Computed values

Task: estimate the GGA-PBE result for the (11-20) face of MoHfN2 in P-6m2, #187 (4.5 Å film) (remark: doubtful: it includes the strain energy of another functional's geometry).
Answer: surface energy σ 1.56 J/m²

Q: What does GGA-PBEsol give for the (110) face of silver gallate (AgGaO2) in I-42d, #122 (5.4 Å film)?
A: The surface energy σ is 0.99 J/m².

Task: estimate the GGA-PBE result for the (100) face of NiBaS2 in P4/nmm, #129 (8.7 Å film).
Answer: surface energy σ 0.62 J/m²

Q: What does GGA-PBEsol give for the (0001) face of alpha-quartz silicon(IV) oxide in P3121, #152 (9.1 Å film)?
A: The surface energy σ is 2.38 J/m².
As measured, SiO2 (quartz, P3121) has a mean surface energy of 0.78 J/m² (powder).

Q: What does GGA-PBE give for the (11-20) face of Nb2Ta2C3 in R3m, #160 (4.7 Å film) (remark: doubtful: it includes the strain energy of another functional's geometry)?
A: The surface energy σ is 3.20 J/m².

Q: What does GGA-PBE give for the (110) face of Mo5W2 in C2/m, #12 (4.3 Å film)?
A: The surface energy σ is 3.00 J/m².

Task: estimate the PW91 result for the (110) face of AlCoRuNb in P4mm, #99 (8.7 Å film) (remark: doubtful: it includes the strain energy of another functional's geometry).
Answer: surface energy σ 1.67 J/m²

Task: estimate the GGA-PBEsol result for the (111) surface of Sn in Fm-3m (5.6 Å film).
Answer: surface energy σ 0.32 J/m²
Experiment gives Sn (I41/amd) a mean surface energy of 0.68 J/m² (at the melting point).

Task: estimate the PET-OMat-S (machine-learned potential) result for the (100) surface of LaRh2As2 in P4/nmm (8.7 Å film).
Answer: surface energy σ 0.88 J/m²

Q: What does PET-OMat-S (machine-learned potential) give for the (11-20) surface of AuCuSnBi in P3m1 (6.7 Å film)?
A: The surface energy σ is 0.53 J/m².

Q: What does r²SCAN give for the (110) surface of TiRuNiAl in P4mm (6.4 Å film) (remark: doubtful: it includes the strain energy of another functional's geometry)?
A: The surface energy σ is 2.08 J/m².

Q: What does LDA give for the (11-20) face of N-phase sodium metaniobate (11.0 Å film) (remark: doubtful: it includes the strain energy of another functional's geometry)?
A: The surface energy σ is 1.20 J/m².

Task: estimate the GGA-PBE result for the (11-20) face of WTaN2 in P3m1, #156 (9.1 Å film) (remark: doubtful: it includes the strain energy of another functional's geometry).
Answer: surface energy σ 1.06 J/m²

Q: What does r²SCAN give for the (110) face of Cu2AgNi in P4mm, #99 (7.6 Å film)?
A: The surface energy σ is 1.55 J/m².

Q: What does GGA-PBE give for the (100) face of ZrHf4C5 in C2/m, #12 (18.9 Å film) (remark: doubtful: it includes the strain energy of another functional's geometry)?
A: The surface energy σ is 4.06 J/m².

Q: What does PET-MAD-S 1.6 (machine-learned potential) give for the (010) surface of monoclinic ZrO2 in P21/c (7.9 Å film)?
A: The surface energy σ is 2.57 J/m².
In the lab, ZrO2 (monoclinic, P21/c) shows a mean surface energy of 2.9 J/m² (surface enthalpy, hydrated surface, averaged over facets, calorimetry on nanoparticles).

Task: estimate the GGA-PBE result for the (10-10) surface of Tl4V2O7 in P-3m1 (15.8 Å film).
Answer: surface energy σ 0.17 J/m²

Q: What does PBE+D3(BJ) give for the (010) face of In3PAsSb in Imm2, #44 (8.9 Å film) (remark: doubtful: it includes the strain energy of another functional's geometry)?
A: The surface energy σ is 0.61 J/m².

Q: What does PET-OMAD-S (machine-learned potential) give for the (100) face of Mo2W5 in Fmmm, #69 (7.9 Å film)?
A: The surface energy σ is 4.10 J/m².

Q: What does EAM (force field) give for the (100) face of Mo5W in P2/m, #10 (5.4 Å film)?
A: The surface energy σ is 2.82 J/m².

Task: estimate the AM05 result for the (11-20) face of Al2GaInN4 in P3m1, #156 (6.5 Å film) (remark: doubtful: it includes the strain energy of another functional's geometry).
Answer: surface energy σ 1.69 J/m²

Q: What does PET-OMat-S (machine-learned potential) give for the (100) face of Ca2Rb4CsAs3 in I4/mmm, #139 (10.9 Å film)?
A: The surface energy σ is 0.18 J/m².

Task: estimate the PET-OMAD-S (machine-learned potential) result for the (11-20) surface of AgAlTe2 in R-3m (6.1 Å film).
Answer: surface energy σ 0.58 J/m²

Q: What does GGA-PBE give for the (110) face of CdMgS2 in P4/mmm, #123 (8.0 Å film) (remark: doubtful: it includes the strain energy of another functional's geometry)?
A: The surface energy σ is 0.29 J/m².